Ta5GaP2 (#140) by r²SCAN => 400–700 nm absorption cross section per volume of a sphere in water in the small-particle limit 14 μm²/μm³, 700–1350 nm absorption cross section per volume of a sphere in water in the small-particle limit 5.1 μm²/μm³
MgAgInSn (#8) by r²SCAN => 400–700 nm absorption cross section per volume of a sphere in water in the small-particle limit 9.4 μm²/μm³, 700–1350 nm absorption cross section per volume of a sphere in water in the small-particle limit 3.6 μm²/μm³
TaCoIrCu (F-43m) by r²SCAN => 400–700 nm absorption cross section per volume of a sphere in water in the small-particle limit 10 μm²/μm³, 700–1350 nm absorption cross section per volume of a sphere in water in the small-particle limit 4.4 μm²/μm³
Y3Ag2In9 (#71) by r²SCAN => 400–700 nm absorption cross section per volume of a sphere in water in the small-particle limit 11 μm²/μm³, 700–1350 nm absorption cross section per volume of a sphere in water in the small-particle limit 3.9 μm²/μm³
NbIrGe (#62) by r²SCAN => 400–700 nm absorption cross section per volume of a sphere in water in the small-particle limit 11 μm²/μm³, 700–1350 nm absorption cross section per volume of a sphere in water in the small-particle limit 3.2 μm²/μm³
LaAu2Sn2 (P4/nmm) by r²SCAN => 400–700 nm absorption cross section per volume of a sphere in water in the small-particle limit 15 μm²/μm³, 700–1350 nm absorption cross section per volume of a sphere in water in the small-particle limit 5.6 μm²/μm³
FeCu3 (#166) by r²SCAN => 400–700 nm absorption cross section per volume of a sphere in water in the small-particle limit 21 μm²/μm³, 700–1350 nm absorption cross section per volume of a sphere in water in the small-particle limit 3.6 μm²/μm³
CoNi3 (#139) by r²SCAN => 400–700 nm absorption cross section per volume of a sphere in water in the small-particle limit 12 μm²/μm³, 700–1350 nm absorption cross section per volume of a sphere in water in the small-particle limit 3.7 μm²/μm³
Rh2HfGa (#139) by r²SCAN => 400–700 nm absorption cross section per volume of a sphere in water in the small-particle limit 13 μm²/μm³, 700–1350 nm absorption cross section per volume of a sphere in water in the small-particle limit 3.8 μm²/μm³
Ca3Rh4Al12 (#194) by r²SCAN => 400–700 nm absorption cross section per volume of a sphere in water in the small-particle limit 11 μm²/μm³, 700–1350 nm absorption cross section per volume of a sphere in water in the small-particle limit 6.2 μm²/μm³
LaCuAg2 (#15) by r²SCAN => 400–700 nm absorption cross section per volume of a sphere in water in the small-particle limit 20 μm²/μm³, 700–1350 nm absorption cross section per volume of a sphere in water in the small-particle limit 6.8 μm²/μm³
CaLaCu2Ge4 (#38) by r²SCAN => 400–700 nm absorption cross section per volume of a sphere in water in the small-particle limit 16 μm²/μm³, 700–1350 nm absorption cross section per volume of a sphere in water in the small-particle limit 5.6 μm²/μm³
Hf2Ni3Sn2 (#160) by r²SCAN => 400–700 nm absorption cross section per volume of a sphere in water in the small-particle limit 11 μm²/μm³, 700–1350 nm absorption cross section per volume of a sphere in water in the small-particle limit 4.3 μm²/μm³
BaRu2In9 (#191) by r²SCAN => 400–700 nm absorption cross section per volume of a sphere in water in the small-particle limit 12 μm²/μm³, 700–1350 nm absorption cross section per volume of a sphere in water in the small-particle limit 3.2 μm²/μm³
La2Rh4SnGe3 (#115) by r²SCAN => 400–700 nm absorption cross section per volume of a sphere in water in the small-particle limit 19 μm²/μm³, 700–1350 nm absorption cross section per volume of a sphere in water in the small-particle limit 6.3 μm²/μm³
Ni3Al5 (#15) by r²SCAN => 400–700 nm absorption cross section per volume of a sphere in water in the small-particle limit 13 μm²/μm³, 700–1350 nm absorption cross section per volume of a sphere in water in the small-particle limit 4.3 μm²/μm³